crystal & method & remark & result \\
\hline
complex of Cr_W and a nearby H adatom in unsupported monolayer 2H-WSe$_{2}$ & DFT-HSE06 & the same atoms are lower as another defect; a hybrid suits the metal reservoir poorly; a lower bound, as the guest's own compounds aren't counted; not checked against measurements & formation energy of the neutral defect in the W-rich limit, with Cr and H chemical potentials taken from bcc Cr and gaseous H$_{2}$ 1.96 eV; formation energy of the neutral defect in the Se-rich limit, with Cr and H chemical potentials taken from bcc Cr and gaseous H$_{2}$ 0.01 eV \\
substitutional defect Cl_S in an unsupported 1T-ZrS$_{2}$ sheet one monolayer thick & r²SCAN+rVV10 & depends on the cell's size; a lower bound, as the guest's own compounds aren't counted; not checked against measurements & E$_{form}$ of the neutral defect, Zr-rich, Cl reference: Cl$_{2}$ gas -3.12 eV; E$_{form}$ of the neutral defect, S-rich, Cl reference: Cl$_{2}$ gas -0.52 eV \\
interstitial Fe inside the layer in free-standing monolayer 2H-WS2 & rev-vdW-DF2 & the same atoms are lower as another defect; not checked against measurements & formation energy of the neutral defect relative to bulk bcc Fe 5.57 eV \\
free-standing puckered GeS ML with In at one Ge site & r²SCAN+rVV10 & not checked against measurements & formation energy when neutral (from solid In and diamond-structure Ge) 0.07 eV \\